* Ag2NiGaF8 (Cmmm): r²SCAN density of states within about 0.4 eV of the Fermi level 0.322 states/eV per atom, spin polarisation near the Fermi level 50.10 %, largest spin moment on one atom 1.541 μB
* Na2CoSnO4 (P2/m), Sb substituting for Sn, 1 in 4: PBEsol+DMFT largest lasting moment of a d shell in the paramagnet 2.896 μB, largest instantaneous moment of a d shell 2.916 μB
* LiTlZnSe2 (C2/m), neutral Zn-on-Tl antisite, 30-atom cell, from the pure elements: GGA-PBEsol formation energy 1.45 eV
* Ag5Al (P4/mmm), neutral Al vacancy, 24-atom cell, Ag-rich: HSE (remark: doubtful: it includes the strain energy of another functional's geometry) formation energy 0.61 eV
* CdSe (Pmmn), (100) surface, 4.3 Å film: HISS theoretical smallest direct gap 3.133 eV; vs lab value: bulk CdSe (P63mc): band gap = 1.7 eV (bulk)
* Y6In3O2 (I4/mmm): GGA-PBEsol formation energy -1.38 eV/atom
* CaHI, substitutional Sr on the Ca site (Sr_Ca) in a sheet, 25% Sr: HSE12 theoretical widest gap near the Fermi level 5.091 eV, theoretical gap between filled and empty levels 5.091 eV
* Mg2Zn2Al, (100) film, about 13 Å thick (on the ordered crystal's own axes), with In for the outermost Mg: r²SCAN density of states within about 0.2 eV of the Fermi level 0.388 states/eV per atom
* juangodoyite Na2CuC2O6, substitutional Ag on the Na site (Ag_Na), 1 in 8: r²SCAN theoretical widest gap near the Fermi level 2.346 eV, theoretical gap between filled and empty levels 1.366 eV
* Pd3Cu7 (P-1), Zn substituting for Pd (next to 12 Cu), 1 in 9: HSE (remark: doubtful: it includes the strain energy of another functional's geometry) substitution energy 0.23 eV
* Sr3Ta2TiO9 (P-3m1), neutral Sr vacancy (V_Sr) (site 2 of 2), 30-atom cell: r²SCAN density of states within about 0.4 eV of the Fermi level 0.215 states/eV per atom
* Ti2VSi2 (100) surface (P4/mbm), 9.6 Å film: vdW-DF2 net magnetic moment 0.16 μB/atom
* BaScAgS2Se (Cmcm): HSE volume 24.0 Å³/atom
* N2S3Cl2 (P2_1), sheet, 3 layers: r2SCAN+D4 mean electron effective mass 1.03 m_e
* Co4Al2Si3Ge (Cm): PET-OMat-S (machine-learned potential) shear modulus (Hill average) 82.20 GPa, Young's modulus (Hill average) 210.7 GPa, highest zone-centre vibration of the computed cell 425.8 cm⁻¹, energy of mixing from Co2AlSi2 and Co2AlGe2 in the P-3m1 structure 7.720 meV/atom, Poisson's ratio (Hill average) 0.282, longitudinal speed of sound in a polycrystal 6.821 km/s
* ZrCuGa (F-43m), neutral Zr on the Ga site (Zr_Ga), 48-atom cell: r²SCAN mean outward shift of the defect site's first shell of neighbours 0.044 Å, largest shift of a host atom 0.089 Å